DFT results

## Sr₂YAg (space group P4mm)
DFT (r2SCAN) results
net magnetic moment μ: 0.00 Bohr magnetons per atom

## USeS (space group Pnma)
DFT (r2SCAN) results
net magnetic moment μ: 0.67 Bohr magnetons per atom
lab value: saturation moment per atom = 0.333 μB (PbCl2 type)

## Sr3Ru(CN)3 (space group P63/m)
DFT (r2SCAN) results
net magnetic moment μ: 0.00 Bohr magnetons per atom

## Ca₅Si₂P (space group I4/mcm)
DFT (r2SCAN) results
net magnetic moment μ: 0.00 Bohr magnetons per atom

## Sr₄AsSe₂ (space group Cmcm)
r2SCAN+rVV10 results
net magnetic moment μ: 0.00 Bohr magnetons per atom

## IrMoTe₄ (space group P1)
r2SCAN+rVV10 results
net magnetic moment μ: 0.00 Bohr magnetons per atom

## SrYMnS4 (space group P-1)
DFT (r2SCAN) results
net magnetic moment μ: 0.00 Bohr magnetons per atom

## Cs2PoF7 (space group C2/c)
DFT (r2SCAN) results
net magnetic moment μ: 0.00 Bohr magnetons per atom

## Rb₃Ge₂H₄ (space group C2/c)
r2SCAN+rVV10 results
net magnetic moment μ: 0.00 Bohr magnetons per atom

## Ba8AuIn2 (space group C2/m)
DFT (r2SCAN) results
net magnetic moment μ: 0.00 Bohr magnetons per atom